First-principles data

formula	space group	case	method	result
AlRuVTa	F-43m	-	DFT-r2SCAN	electronic density of states near the Fermi level (within about 0.2 eV) 0.068 states/eV per atom; spin polarization around the Fermi energy -53.67 %; maximum site-projected spin moment 2.321 μB
Sn4Co	P4/nbm	(100)-oriented surface, 6.2 Å thick film	DFT-PBEsol	electronic density of states near the Fermi level (within about 0.2 eV) 0.516 states/eV per atom; spin polarization around the Fermi energy -31.06 %; maximum site-projected spin moment 0.517 μB
ScHfIrPd	F-43m	(110) surface, 6.9 Å film	r²SCAN+SOC	electronic density of states near the Fermi level (within about 0.2 eV) 0.692 states/eV per atom
Cu3Ir	P63/mmc	(10-10)-oriented surface, 13.4 Å thick film	r²SCAN+D3(BJ)	electronic density of states near the Fermi level (within about 0.2 eV) 0.918 states/eV per atom
Hf5CN4	I4/mmm	-	N12	electronic density of states near the Fermi level (within about 0.2 eV) 0.280 states/eV per atom
MgCaSb	I4/mmm	(100)-oriented surface, 8.8 Å thick film	r²SCAN+SOC	electronic density of states near the Fermi level (within about 0.2 eV) 0.336 states/eV per atom
Pd3Ta	Pmmn	(100)-oriented surface, 6.8 Å thick film	DFT-r2SCAN	electronic density of states near the Fermi level (within about 0.2 eV) 0.435 states/eV per atom
CuMoTi2	P4/mmm	(110)-oriented surface, 8.9 Å thick film	r²SCAN+SOC	electronic density of states near the Fermi level (within about 0.2 eV) 0.962 states/eV per atom